{"formula": "Tl2Cd5Se8", "sg": "I-4m2", "xc": "r2SCAN+rVV10", "shear modulus [GPa]": 14, "elastic modulus [GPa]": 38}
{"formula": "chalcopyrite zinc tin diarsenide(116)", "sg": "I-42d", "xc": "r2SCAN+rVV10", "surface energy σ [J/m2]": 0.87}